{"compound": "melt-quenched amorphous Si₀.₉₁B₀.₀₉O₀.₄₇N₀.₉₉", "method": "r²SCAN+rVV10", "remark": "a learned potential made the glass", "dens. [g/cm^3]": 2.817, "elastic modulus [GPa]": 195.766, "mean cationic coordination number ⟨CN⟩": 3.935, "mean nearest-neighbour bond distance [Å]": 1.693, "formation energy [eV per atom]": -1.553}